Simulation summary

Ag2Sr2AsPO8 [Amm2], uniaxially strained by +2% along [010], zero transverse strain
functional: LAK
calculated bandgap: 2.3 eV

BaSrZnF6 [Imm2]
functional: r²SCAN
effective mass of electrons: 0.57 m₀

GaAl2As2Bi [Cm]
functional: r²SCAN
ρ_calc: 5.215 g/cc
average distance from each atom to its closest neighbor: 2.503 Å
lattice parameter a: 13.81 Å
lattice parameter b: 4.169 Å
c-axis lattice parameter: 5.894 Å
∠(a, c) of the conventional cell: 115.2 deg

Ti4C [I41/amd]
functional: LAK
remark: doubtful: it includes the strain energy of another functional's geometry
enthalpy of formation: -0.3 eV per atom

GaInAl2PSb3 [Amm2]
functional: PBEsol
remark: without LO-TO splitting
highest Γ-point phonon frequency: 355 cm^-1

half-Heusler SnRhTa
functional: r²SCAN
remark: without LO-TO splitting
highest Γ-point phonon frequency: 223 cm^-1

Pt3TeS5 [Cm], uniaxial [010] strain of +3%
functional: BEEF-vdW
remark: doubtful: it relaxed to a cell whose proportions differ from the given one's by over 8%
volume: 22 Å³/atom

Al2K2Po3Te [Fmm2]
functional: PET-MAD-S 1.6 (machine-learned potential)
Debye temperature derived from elastic moduli: 160.9 K

VAg2 [Cmcm]
functional: PBEsol
remark: not the ground state
polycrystalline longitudinal sound velocity: 4.442 km s⁻¹
transverse wave speed cT in a polycrystalline solid: 2.092 km s⁻¹
Debye temperature derived from elastic moduli: 279.8 K

ZnCdGeSe4 [I-4]
functional: TASK
effective mass of electrons: 0.24 m₀

Tl2Ga2S3Te [P3m1]
functional: HSE06+D3(BJ)
calculated bandgap: 0.7 eV

calcium hafnium oxide (CaHfO3) [C2/m]
functional: PBEsol
volume: 14 Å³/atom

Mg2AsP7 [P1], (001) in-plane biaxial strain of -2%
functional: r²SCAN
remark: without LO-TO splitting
highest Γ-point phonon frequency: 488 cm^-1

barium strontium telluride (BaSr3Te4) [Pm-3m]
functional: r²SCAN
calculated bandgap: 2.1 eV

Ta2AuZn intermetallic [Cmm2]
functional: PBEsol
resistivity ρ at 300 K: 24 μΩ cm

magnesium beryllium cadmium telluride (MgBe4CdTe6) [P3]
functional: PET-OMat-S (machine-learned potential)
volume: 27 Å³/atom

Mg5S4Se [I4/mmm]
functional: PBEsol
bulk elastic modulus: 75 GPa

scandium nitride (Sc3N) [R-3c]
functional: HSE06
calculated bandgap: 0.0 eV

cadmium zinc fluoride (Cd2ZnF6) [P-3m1]
functional: r²SCAN
volume: 11 Å³/atom

Y3Au2In [P4/mmm], -2% biaxial strain in the (100) plane
functional: MS-B86bl
calculated bandgap: 0.0 eV

CuPdPO [P4/nmm]
functional: HSE06
remark: without LO-TO splitting
highest Γ-point phonon frequency: 519 cm^-1

Zn2MgS2Se [P3m1]
functional: PET-OMat-S (machine-learned potential)
volume: 22 Å³/atom

indium gallium aluminum phosphide (In2Ga5AlP8) [P3m1]
functional: revTPSS
calculated bandgap: 0.8 eV

ScGa2AlN4 [P-42m], -0.8% biaxial strain in the (100) plane
functional: PBEsol
volume: 12 Å³/atom